Calculated properties

Q: What does r2SCAN+D3(BJ) give for In5P2AsBi2 [Cm]?
A: The calculated VBM–CBM gap is 0.0 eV.

Q: What does GGA-PBEsol give for β-Bi₂O₃?
A: The calculated VBM–CBM gap is 1.4 eV.
In experiments on Bi2O3 (P-421c), the band gap is 2.58 eV (β, indirect).

Q: What does GGA-PBE give for Ga₂HfPt₂Sr [Imm2, no. 44] (at 0.5 GPa)?
A: The calculated VBM–CBM gap is 0.0 eV.

Q: What does HSEsol give for HfSSe [P3̄m1, no. 164] (P-3m1 order with 12% unlike pairs)?
A: The calculated VBM–CBM gap is 0.7 eV.

Q: What does GGA-PBE give for MoO₆Re [P4mm, no. 99] (+3% uniaxial strain along [100])?
A: The calculated VBM–CBM gap is 0.0 eV.

Task: estimate the GGA-PBE result for N₂O₆Zn [Pa3̄, no. 205].
Answer: calculated VBM–CBM gap 3.5 eV

Task: estimate the GGA-PBEsol result for Al₂B₂O₇Sr [R32, no. 155].
Answer: calculated VBM–CBM gap 4.7 eV

Task: estimate the HSE06@PBE result for Al₂As₄Ga₃InP₂ [P1, no. 1] (+1% uniaxial strain along [100]).
Answer: calculated VBM–CBM gap 1.8 eV